At the r2SCAN on r2SCAN+rVV10 geometries level, an F atom (bonded to W; accepting an H bond from O; one of 4 alike) of intact adsorbed WOF4 on hydroxylated α-Al2O3(0001), with 15.3 bridging OH per nm² (coverage 0.73 per nm²) (remark: less sure, as electrons probably drifted into a level that the hole pulls down) shows a final-state Bader charge of F, including the core-hole charge of 0.04 e and an adsorbate's uptake of Bader electrons in response to core ionisation (overstates the charge transfer) of 0.13.

According to transition-state theory on rev-vdW-DF2//r2SCAN+rVV10, MoCl5 adsorbed on a full inhibitor layer of benzoic acid (bound by PhCOOH + NH2* → C7H5O2* + NH3; 4.3 per nm²), less one molecule per cell, on amorphous Si3N4 with surface densities of 4.3 NH2 and 4.3 NH per nm² (at a gas pressure of 10 Pa, in a 1.16 nm² simulation cell) (remark: not checked against measurements; one patch of a glass that a learned potential made; the slab has a lower form; with estimated vibrations) has a log10 θeq of the intact molecule at 400 °C, neglecting reactions of -8.9.

According to r2SCAN, the Σ9 (221) symmetric tilt grain boundary about the [1-10] axis in CsCl-type NiAl with P in place of Ni (areal solute density 1.35 atoms/nm²) (remark: a lower structure may exist) has a shortest P–Ni interatomic distance of 2.20 Å, a shortest P–Al interatomic distance of 2.49 Å, a Q_Bader of solute P of -1.55 e and a Δδn (normal expansion, relative to clean GB) of 0.05 Å.

At the r2SCAN level, Ta at a Σ = 11 (113)[1-10] symmetric tilt GB in body-centred cubic Mo (one Mo atom replaced by solute per 0.99 nm² of GB, 1.3 Å from the boundary plane) (remark: this method missed its lab check) shows an E_seg relative to a substitutional site in bulk Mo (negative if bound) of 0.10 eV.

At the rev-vdW-DF2 level, the splitting of CH3C(C)C(CH2)CH2* into CH2CCH2* and CH3CC* on the RuAl(100) surface with aluminum as the outermost layer shows a length of the breaking C-C bond at the TS of 2.17 Å, an absolute value of the transition-state imaginary frequency, frozen slab of 332 cm-1, a net charge on the adsorbate at the saddle point (Bader partitioning) of -3.23 e and a change in forward activation energy on including zero-point energy of -0.12 eV.

According to optB88-vdW//rev-vdW-DF2, SiH* dissociation into H* and Si* on CO-covered Rh(111) (CO coverage 7.9 nm⁻²) (1.01 nm² surface supercell) (remark: not checked against measurements) has a ΔEr (each adsorbed species calculated separately) of 0.14 eV.

At the optB88-vdW//r2SCAN+rVV10 level, the reaction [C2H2N3]H* + Hf(NMe2)4 → [C2H2N3]Hf(NMe2)3* + HNMe2 (Hf(NMe2)4 = tetrakis(dimethylamido)hafnium) at a full inhibitor layer of 1,2,4-triazole (bound by triazole → C2H3N3*; 3.8 per nm²) on bare Ru(0001) (1.57 nm² cell) (remark: not checked against measurements) shows a TS energy relative to separated reactants of 0.08 eV, an energy barrier with respect to the adsorbed state of 1.12 eV, an adsorbed-product state energy with respect to the isolated reactants of -0.18 eV and a net reaction energy with reactants and products at infinite separation of -0.46 eV.

At the r2SCAN+rVV10 level, Mg and Hf co-doped wurtzite AlN (8.33% and 8.33% of cation sites, respectively) ((0001) film, -2% epitaxial strain, one Al40Mg4Hf4N48 SQS supercell) shows an average Born effective charge of Al perpendicular to the c axis of 2.55 e, a Z*33(Al), mean, with axis 3 along c of 2.70 e, an average Born effective charge of Mg perpendicular to the c axis of 1.83 e, a Z*33(Mg), mean, with axis 3 along c of 2.03 e, an average Born effective charge of Hf perpendicular to the c axis of 3.55 e and a Z*33(Hf), mean, with axis 3 along c of 3.92 e.

At the DD-PBE0 on HSE06 geometries level, interstitial O in baddeleyite-type hafnium oxide (charge -1, spin 1/2, about C1 symmetry, nucleus: O with 3 Hf at 2.05 to 2.10 Å, 4.44 Å from the atom with the most spin) (remark: this charge is never the stable one) shows a ¹⁷O Fermi contact term of -4.88 MHz, a ¹⁷O anisotropic HFCC A_aniso (A∥ = A_iso + 2A_aniso) of -3.02 MHz, a nuclear quadrupole coupling constant of ¹⁷O of -0.83 MHz and a Voronoi spin population of the atom of 0.017 electrons.

According to r2SCAN+rVV10, the polar Pca2₁ phase of ZrO2 with 3.12 cat.% Sr and compensating vacancies on 1.56% of O sites (epitaxial constraint: polar phase (001), biaxial strain +3%, orientation of lowest energy for this phase, 1 SQS, Zr31SrO63) (remark: not checked against measurements) has a pseudocubic short-axis length of 4.979 Å, a second-longest pseudocubic lattice parameter of 5.218 Å and a longest pseudocubic axis of 5.440 Å.

At the LAK ΔSCF on r2SCAN geometries level, an O atom (of a hydroxyl; neighbours Ga at 2.00 Å (which has 5 O), In at 2.17 Å (6 O); H at 0.987 Å; 0.99 Å from the defect) at interstitial H (charge -1; as a hydroxyl; nearest metals Ga at 2.4 Å, In at 2.5 Å, In at 2.8 Å, In at 3.2 Å and Zn at 3.3 Å) in a-InGaZnO4 model prepared by cooling at 3 K/ps (remark: a learned potential made the glass; it may ionize in a larger cell; metals trap two of the electrons, and in HSE06 such forms are almost never as stable as charge +1; includes a lasting rearrangement of the glass; without the cell's charged background, about 0.2 eV higher per unit of positive charge) shows an O 1s chemical shift in binding energy, referenced to the average of all O sites in the defect-free film of 0.90 eV.

At the transition-state theory on r2SCAN+rVV10 level, the reaction O-H* + HfCp2Me2 → O-Hf(C5H5)2Me* + CH4 (HfCp2Me2 = bis(cyclopentadienyl)dimethylhafnium) at a full inhibitor layer of acetic acid (bound by AcOH + OH* → C2H3O2* + H2O; 3.4 per nm²), less one molecule per cell, on amorphous SiO2 with 4.1 OH per nm² (1.45 nm² cell, gas at 10 Pa) (remark: not checked against measurements; one patch of a glass that a learned potential made; the slab has a lower form; with estimated vibrations) shows a lg(r_net / s⁻¹) per site, competing pathways excluded, T = 150 °C of -1.4, a lg(r_net / s⁻¹) per site, competing pathways excluded, T = 250 °C of -1.4 and a lg(r_net / s⁻¹) per site, competing pathways excluded, T = 350 °C of -1.5.

At the r2SCAN+rVV10 level, the etch step HCl(g) → Cl (on 1 Zr) + H (on 1 O) (HCl splitting its H-Cl bond, starting over Zr and O) on fluorinated monoclinic ZrO2(-111), with 18.0 F per nm² (1.33 nm² supercell) (remark: the saddle covers only a later part of the step; the surface is metastable, as it has a lower form; charges from the smooth valence density) shows a total QTAIM charge of the gas-derived atoms at the transition state of 0.02 e.

At the r2SCAN+rVV10 level, the reaction Cl* + H* → HCl(g) (recombinative desorption) with one atom from each of two neighbouring top atoms that aren't dimerised (SiH-Cl and SiH-H) on otherwise H-covered Si(001)-2×1 under −1.5% in-plane strain (surface cell area 2.29 nm²) (remark: not checked against measurements) shows a ΔE_rxn (separated products) of 0.89 eV, a reaction energy ΔE before by-product desorption, products adsorbed of 0.76 eV and a product desorption energy of 0.13 eV.

At the a mean-field microkinetic model on optB88-vdW//rev-vdW-DF2 (worse than guessing on published processes) level, Al3Sc thermal ALD on Al/Sc-terminated Al3Sc(111) using ScI3 followed by Al(CH3CH(CH2)CH3)3 (doses: 10 Pa for 2 s then 100 Pa for 10 s, with 5 s purges) (remark: this model missed its lab check; no growth of Al3Sc; that may be false, as this functional puts deposition too far uphill; not yet steady) shows a net growth per cycle (GPC) of Al at 100 °C of 0.00 atoms/nm² and a net growth per cycle (GPC) of Sc at 100 °C of 0.00 atoms/nm².

According to a collision-limit estimate on PBE0-D3(BJ), the gas-phase reaction Ge(NMe2)3(OiPr) → Ge(NMe2)2(OiPr) + NMe2 (remark: not checked against measurements) has a log10 k∞ (s⁻¹), upper bound, 200 °C of -11.4, a log10 k∞ (s⁻¹), upper bound, 300 °C of -5.8 and a log10 k∞ (s⁻¹), upper bound, 400 °C of -1.9.

According to LAK, YAgSn (space group No. 186) (at the r2SCAN equilibrium geometry) has a ballistic conductance per unit area across the (0001) plane of 0.0648 ×10¹⁵ S/m², a ballistic conductance per unit area across the (10-10) plane of 0.102 ×10¹⁵ S/m², a ballistic conductance per unit area across the (11-20) plane of 0.105 ×10¹⁵ S/m² and a ballistic conductance per unit area across the (10-11) plane of 0.0960 ×10¹⁵ S/m².

According to PBEsol ΔSCF on HSE06 geometries, a Si atom (bonded to 4 O at 1.62 to 1.64 Å; 2.1 Å into the amorphous SiO2 from the Si/SiO2 interface at the channel's upper face) in a stack of HfO2/SiO2 on Si(110) (remark: atoms' shifts narrowly missed their lab check; one small model of the interface; the frozen core made Si's shifts 12% too large in test molecules; includes this model's interface dipole) has a ΔEB(Si 2p) referenced to the average line position inside the silicon of 3.17 eV, an initial-state component of the Si 2p chemical shift from the mean peak position inside the silicon of 1.39 eV and a final-state term of ΔEB(Si 2p) relative to the mean line in the Si interior of 1.78 eV.

At the HSE06 ΔSCF on r2SCAN+rVV10 geometries level, a C atom (bonded to 3 H and Al; one of 3 alike) of intact adsorbed AlMe3 on AlN(0001), with NH2 on three in four of the top Al atoms and NH3 on the rest (coverage 1.00 per nm²) (remark: not checked against measurements; the slab has an unscreened polarization field) shows a C 1s core-level shift with respect to C bound to 3 H and Al in gaseous TMA of -2.44 eV.

At the harmonic transition-state theory on rev-vdW-DF2 level, the decomposition of surface-bound CH2CC to surface-bound CHCC and hydrogen adatom on Ir(211) (remark: this method missed its lab check on barriers) shows a log10(kf/s⁻¹) at 200 °C of 2.6, a log10(kf/s⁻¹) at 300 °C of 4.5, a log10(kf/s⁻¹) at 400 °C of 5.9 and a log10(k_rev/s⁻¹) at 300 °C, per site at unit coverages of 5.6.

According to CCSD(T)//ωB97X-D3(BJ), e + ZrH3 → H + ZrH2+ + 2e (dissociative ionization, gas phase) (remark: not checked against measurements) has a 0 K thermochemical limit for the reaction of 10.12 eV.

According to r2SCAN + a Boltzmann size-effect model, Al6Re (space group No. 63) (no grain boundaries, completely diffuse surface scattering, orientation average) (remark: not checked against measurements; its bulk resistivity comes from a calculation that missed its lab check) has a film resistivity ρ at t = 5 nm, T = 295 K of 89.8 μΩ-cm, a film resistivity ρ at t = 10 nm, T = 295 K of 72.5 μΩ-cm, a film resistivity ρ at t = 20 nm, T = 295 K of 63.6 μΩ-cm and a film resistivity ρ at t = 50 nm, T = 295 K of 58.5 μΩ-cm.

At the LC-ωPBE-D3(BJ)/SMD//B3LYP-D4 level, the aqueous oxidation of the Ge-Si bond of GeH(SiH3)(OH)-SiH3 (a cluster model of SiGe) by peracetic acid (3 further explicit waters, etchant at 1 mol/L, an alternative to the lowest path found, one-step oxidation) (remark: this method missed its lab check; ωB97M-V's barriers for Ge and SiGe are far above those from measured etch rates) shows a Gibbs energy of activation at 25 °C taken as the largest increase from the reactants or any preceding minimum of 99.1 kJ mol⁻¹.

At the CCSD(T)//ωB97X-D3(BJ) level, the gas-phase dissociative electron attachment e⁻ + OSiMe3 → SiMe3⁻ + O (parent molecule: trimethylsiloxyl radical) (remark: not checked against measurements) shows a 0 K thermochemical limit for the reaction of 3.99 eV.